Within BLYP, Hf2PZnZr (Cmc21, No. 36) (remark: doubtful: it includes the strain energy of another functional's geometry) is found to have a formation energy from the elements of -0.51 eV per atom.

Within GGA-PBEsol, a Cr-for-Si substitution in B20 NiSi (site fraction 1/16) is found to have a D(E) averaged from about 0.4 eV below to about 0.4 eV above EF of 0.396 states/eV per atom, a spin polarisation in the vicinity of the Fermi level of -4.39 %, a total magnetization of the cell of 3.609 Bohr magnetons and a maximum local spin moment of 2.760 Bohr magnetons.

Within r2SCAN-L, the (110) facet of SScSe (P-1, No. 2) (11.5 Å thick) is found to have a VBM depth below vacuum of 5.99 eV.

Within r²SCAN, a Bi-for-As substitution in AsC2Hf4S (P-6m2, No. 187) (site fraction 1/4) is found to have a cell length a of 3.403 Å, a unit-cell parameter c of 12.44 Å, a ⟨dNN⟩ (dopant site, 6-fold coordination) of 2.869 Å and a volume change per atom of 1.746 %.

Within r2SCAN+D3(BJ)-ATM, a Sb-for-S substitution (site 5 of 5) in ordered Mg0.375Zn0.625S0.625Te0.375 (P3m1, No. 156) (site fraction 1/15) is found to have a substitutional energy of 2.65 eV.

A (010)-oriented slab of AgFeY3 (thickness t ≈ 8 Å (ordered-cell indices), Au substitution at the outermost Ag sites) was studied in GGA-PBEsol, where its mean nearest-neighbor separation equals 2.569 Å, its thickness excluding van der Waals radii equals 5.890 Å and its substituent–host nearest-neighbor distance in the film equals 2.914 Å.

Hf3LaO14Y3Zr (R-3m, No. 166) was studied in r²SCAN, where its ρ equals 7.143 g/cm3, its mean nearest-neighbor separation equals 2.122 Å, its cell length a equals 7.452 Å, its unit-cell parameter c equals 18.22 Å, its mean interatomic distance between hafnium and its 6 nearest neighbouring atoms equals 2.064 Å and its mean interatomic distance between zirconium and its 6 nearest neighbouring atoms equals 2.087 Å.

A Ga-for-Te substitution in Cs2O3Te (P3, No. 143) (site fraction 1/6) was studied in DD-r2SCANH (remark: doubtful), where its calculated largest energy gap near the Fermi level equals 3.233 eV.

Within r2SCAN+rVV10, the (010) facet of As2NNi2Sr2 (C2/m, No. 12) (5.9 Å thick) is found to have a D(E) averaged from about 0.2 eV below to about 0.2 eV above EF of 0.629 states/eV per atom.

The (10-10) facet of Sb2SnTi6 (P-62m, No. 189) (6.2 Å thick) was studied in GGA-PBEsol, where its WF equals 4.09 eV.

Within r2SCAN+rVV10+SOC, the (100) surface of FrAgF5 (C2/m) (13.3 Å film) is found to have a D(E) averaged from about 0.2 eV below to about 0.2 eV above EF of 0.072 states/eV per atom.

Within DFT-LDA, Ba2Ca2SbBiS (I4mm) is found to have a volume of 33.6 Å3/atom.

Within vdW-DF2, a neutral Ti-on-Ba antisite (site 1 of 2) in Ba3Ti2MnO9 (P-3m1) (45-atom cell) (remark: doubtful: the moment doesn't fit the electron count, so bands are partly filled on this k-mesh) is found to have a total magnetization of the cell of 10.18 Bohr magnetons and a maximum local spin moment of 2.480 Bohr magnetons.

The (100) facet of B2CRh2Tb (I4/mmm, No. 139) (3.8 Å thick) was studied in PET-OMat-S (machine-learned potential), where its surface energy γ equals 1.67 J/m^2.

The (001) facet of GaTi (I41/amd, No. 141) (9.6 Å thick) was studied in r²SCAN, where its WF equals 3.59 eV.

A 2D sheet of LiCN4H2O (P-1, No. 2) (number of layers: 2) was studied in PBEsol+D3, where its calculated electronic band gap equals 4.43 eV.

Within DFT-LDA, a 2D sheet of ordered In0.5Ga0.5S0.25Se0.75 (Pm, No. 6) (1 ML) (remark: doubtful) is found to have a VBM depth below vacuum of 6.20 eV.

A neutral Ca interstitial in CaIn2O6Sn (R3, No. 146) (30 atoms/cell) was studied in GW (G₀W₀@HSE06), where its calculated E_gap (HOMO-LUMO) equals 1.694 eV.

Within PET-OMAD-S (machine-learned potential), MoO2Rb2S2 (C2/c, No. 15) is found to have a volume of 24.9 Å3/atom.

The (010) facet of Ni3O6Tl (C2/m, No. 12) (12.7 Å thick) was studied in r²SCAN, where its E_vac − E_CBM equals 5.52 eV.

Within r²SCAN, neutral antisite Hf on the Sc sublattice in Hf2Pt2Sc (P4/mbm, No. 127) (30 atoms/cell) is found to have a D(E) averaged from about 0.4 eV below to about 0.4 eV above EF of 0.858 states/eV per atom.

Within HSE12, the (110) facet of NiPt3 (Pmmm, No. 47) (8.8 Å thick) is found to have a WF of 5.23 eV.

Within GGA-PBEsol, Au substituting for Ag in TaCo4Ag (F-43m) (1 in 4) is found to have a D(E) averaged from about 0.4 eV below to about 0.4 eV above EF of 1.303 states/eV per atom, a spin polarisation in the vicinity of the Fermi level of -47.63 %, a total magnetization of the cell of 11.71 Bohr magnetons and a maximum local spin moment of 0.874 Bohr magnetons.

The (110) surface of Ti2TaGe (P4/mmm) (11.7 Å film) was studied in GGA-PBEsol, where its WF equals 4.57 eV.

A neutral O monovacancy (1-fold site) in AlMo2O8Tl (P-3m1, No. 164) (36 atoms/cell) was studied in GW (G₀W₀@r2SCAN) (remark: doubtful), where its calculated largest energy gap near the Fermi level equals 3.626 eV.

Within SevenNet-0+D3(BJ) (machine-learned potential), Ba3SiO5 (P-43m) is found to have a VRH shear modulus G of 30.39 GPa, a Young's modulus (Voigt–Reuss–Hill average) of 80.53 GPa, an elastic tensor component C11 of 103.5 GPa, an elastic tensor component C12 of 63.31 GPa, an elastic tensor component C44 of 40.09 GPa and a Poisson's ratio (Voigt–Reuss–Hill average) of 0.325.

Within HSE, the (10-10) facet of Pd2Sn (P-62m, No. 189) (6.4 Å thick) is found to have a calculated electronic band gap of 0.00 eV. Measurements on bulk Pd2Sn (C37, Pnma) find a band gap of 0 eV (a metal, no gap).

A 2D sheet of CoITe (C2/m, No. 12) (number of layers: 2) was studied in HSE, where its E_vac − E_CBM equals 3.99 eV.

Within GGA-PBEsol, the (110) facet of Co8Mo (I4/mmm, No. 139) (15.8 Å thick) is found to have a D(E) averaged from about 0.2 eV below to about 0.2 eV above EF of 1.303 states/eV per atom, a spin polarisation in the vicinity of the Fermi level of -56.00 % and a maximum local spin moment of 1.492 Bohr magnetons.

The (10-10) facet of Al3CrGe2La3 (P-62m, No. 189) (12.4 Å thick) was studied in HSE, where its calculated electronic band gap equals 0.00 eV.

Within r²SCAN, the (010) facet of C5OTi6 (C2/m, No. 12) (9.1 Å thick) is found to have a WF of 4.01 eV.

Within r²SCAN, neutral antisite Y on the Mn sublattice in Co4MnY (F-43m, No. 216) (24 atoms/cell) is found to have a D(E) averaged from about 0.4 eV below to about 0.4 eV above EF of 0.751 states/eV per atom, a spin polarisation in the vicinity of the Fermi level of -57.38 %, a total magnetization of the cell of 34.49 Bohr magnetons and a maximum local spin moment of 3.948 Bohr magnetons.